First-principles data

Within r²SCAN, EuMg<sub>2</sub> (space group #194) (remark: the magnetic order is undecided) is found to have a maximum local magnetic moment of 7.05 μB, a μ<sub>0M</sub> of 0.00 T, an absolute spin polarisation at the Fermi level of 0.0 % and a ferromagnetic stabilization energy relative to the lowest competing magnetic order of -2 meV per magnetic atom.